DFT results

Formula, Space group, System, Method, Remark, Energy of formation [eV/atom]
orthorhombic VRuFePt, Pmmm, -, OFR2, doubtful: it includes the strain energy of another functional's geometry, -0.27
trigonal GaGeP, P3m1, -, HSE, doubtful: it includes the strain energy of another functional's geometry, -0.30
tetragonal SnMn4Se2Te3, I-4m2, -, GGA-PBEsol, -, 0.00
ScLiAlSn, Pmmm, -, GGA-PBEsol, -, -0.49
cubic TaPtSi, F-43m, -, PET-OMat-S (machine-learned potential), -, -0.35
WSnSeS3, -, sheet, DFT-LDA, doubtful: it includes the strain energy of another functional's geometry, -0.33
tetragonal MgNa2SnS4, P-42m, -, GGA-PBEsol, -, -0.94
tetragonal IrPtNi2Al4, I4mm, -, AM05, doubtful: it includes the strain energy of another functional's geometry, -0.80
monoclinic CsY5S8, C2/m, -, r²SCAN, -, -2.36
cubic TiIr2, Fd-3m, -, HSE, -, -0.41
tetragonal Y2BiO2, I4/mmm, -, rMS-RPBEl, -, -2.65
CuAlSe2, Pmn21, -, WC, -, -0.50
ThSi2-type barium digermanide, I41/amd, -, HSE, doubtful: it includes the strain energy of another functional's geometry, -0.51
orthorhombic ordered Hg0.5Zn0.5Se0.5Te0.5, Pmn21, -, SevenNet-l3i5 (machine-learned potential), -, -0.37
trigonal ordered Hf0.25Zr0.75P, P3m1, -, GGA-PBEsol, -, -1.47
triclinic TaVSe5, P-1, -, r²SCAN, doubtful: it includes the strain energy of another functional's geometry, -0.57